* CsRb₂Cl₃ (P-3m1, #164): PET-MAD-S 1.6 (machine-learned potential) wavenumber of the lowest-lying optical phonon at the Brillouin zone centre (negative if imaginary) 48.71 cm⁻¹
* TiFeNiSi₂ (I-4m2, #119): r2SCAN+rVV10 formation energy from the elements -0.47 eV/atom
* MgIr₂Ga (P4/mmm, #123): GGA-PBEsol (remark: doubtful) average Fermi velocity 8.383 10⁵ m/s
* SnGe₄Se₂Te₃ (Cm, #8): TASK m_e* 0.13 m_e